Calculations on Mg₁₆In₇AlP₈N₃₂ [Cm] with r2SCANh yield a calculated energy band gap of 3.3 eV. Calculations on Co₂Sn₃ [C2/c] with r²SCAN yield a V/N of 19 Å^3/atom. Calculations on tetradymite-type Hf₂PTe₂ with r2SCAN+rVV10 yield a calculated density of 8.64 g/cm³, a decomposition energy (negative if stable) of -7 meV atom⁻¹, an atomisation energy per atom of 5.56 eV atom⁻¹ and a N(E_F) of 0.29 per eV per atom. Calculations on the (12-32) surface of Zr2ZnAl3 [R-3m] with r²SCAN yield an electron work function of 4.0 eV.